1. MgCr2SnSe6 [R3]: DFT-r2SCAN Vzz at the Mg nucleus 0.42 ×10²¹ V/m², EFG asymmetry parameter η at the Mg site 0.00, magnitude of CQ(Mg) 2.01 MHz, highest Mg NQR frequency 0.602 MHz, Vzz at the Sn nucleus 2.30 ×10²¹ V/m², EFG asymmetry parameter η at the Sn site 0.00
2. Mg4FeRh5 [P4/mmm]: r2SCAN + SOC total spin magnetisation (μ₀M_spin) 0.36 T
3. BaAuZn2Ga [Imm2]: DFT-r2SCAN unscreened plasma frequency 4.39 eV, root-mean-square Fermi velocity 6.11 ×10⁵ m/s, product of electrical resistivity ρ and carrier mean free path λ 18.0 ×10⁻¹⁶ Ω m², min. plasma freq. 4.05 eV, plasma frequency along the direction where it is highest 4.57 eV, ρλ product along the best axis 15.6 ×10⁻¹⁶ Ω m²
4. IrHCl4 [C2/c]: r2SCAN+rVV10 volume 23 Å³ per atom
5. dirubidium tungstate [C2/m]: DFT-r2SCAN average QTAIM atomic volume of Rb 26.1 Å^3, average QTAIM atomic volume of W 12.2 Å^3, average QTAIM atomic volume of O 19.4 Å^3
6. Ti2PtGa [P4/mmm]: DFT-r2SCAN unscreened plasma frequency 4.60 eV, root-mean-square Fermi velocity 4.64 ×10⁵ m/s, product of electrical resistivity ρ and carrier mean free path λ 11.2 ×10⁻¹⁶ Ω m², min. plasma freq. 3.63 eV, plasma frequency along the direction where it is highest 5.02 eV, ρλ product along the best axis 9.43 ×10⁻¹⁶ Ω m²
7. KAuNpTe3 [Cmcm]: r2SCAN+rVV10 occupation n_3p per K atom 6.0, band center ε_3p − E_VBM of occupied K states -14.00 eV, occupation n_5d per Au atom 9.7, band center ε_5d − E_VBM of occupied Au states -3.98 eV, occupation n_6d per Np atom 2.4, occupation n_5f per Np atom 4.1
8. Y8SbP3Te4 [R-3m]: r2SCAN+rVV10 resistivity × MFP, worst axis 49.2 ×10⁻¹⁶ Ω m²
9. NiSO3·6H2O [R3]: r2SCAN+U+rVV10 pressure coefficient of the band gap dE_g/dP 171 meV/GPa, theoretical hydrostatic deformation potential of the gap (dE_g/dlnV) -6.07 eV, theoretical dE_g^dir/d ln V -6.06 eV, normalized volume derivative of the magnetic moment, (V/M)(dM/dV) -0.01, B 35.5 GPa
10. Hg3HfSe2F6 [P-3m1]: DFT-r2SCAN average Hg Bader charge 0.69 e, average Hf Bader charge 2.90 e, average Se Bader charge -0.16 e, average F Bader charge -0.78 e
11. PdAu6Sn [Amm2]: DFT-r2SCAN real part of the dielectric constant at a wavelength of 633 nm -12, imaginary relative permittivity (2nk) at 633 nm 15
12. Rb3K3PuBr8 [R-3m]: r2SCAN+U energy above the convex hull 0.0 meV atom⁻¹, calculated density 3.40 g/cc
13. C6H14N8O4 [P2_1/c]: r2SCAN+rVV10 shifted to the HSE06 gap energy at which direct absorption first reaches 1 per micrometre 4.65 eV, theoretical optical absorption onset relative to Eg 0.40 eV, energy at which direct absorption first reaches 10 per micrometre 4.68 eV, direct absorption coefficient at 589 nm 0.00 per μm, theoretical maximum power conversion efficiency of a 0.5 μm thick solar cell from direct absorption 0.0 %
14. FeNi2 [Immm]: DFT-r2SCAN stiffness coefficient c11 302 GPa, stiffness coefficient c12 188 GPa, stiffness coefficient c13 94.6 GPa, stiffness coefficient c22 273 GPa, stiffness coefficient c23 181 GPa, stiffness coefficient c33 338 GPa
15. MgZnS2 [Pmc21]: DFT-r2SCAN bulk-to-shear modulus ratio 2.63, longitudinal acoustic velocity 5.83 km s⁻¹, transverse acoustic velocity 2.93 km s⁻¹, average sound velocity 3.28 km s⁻¹, Debye temperature (ΘD) 353 K, minimal lattice thermal conductivity (k_min) 0.85 W m-1 K-1
16. Zr2NbIr9 [P4/mmm]: DFT-r2SCAN formation enthalpy -0.8 eV per atom